Calculated properties

crystal, space group, case, functional, remark, surface formation energy [J/m²]
Ir8Cu, I4/mmm, "(100) surface, 16.2 Å film", HSE06 hybrid DFT, doubtful: it includes the strain energy of another functional's geometry, 3.2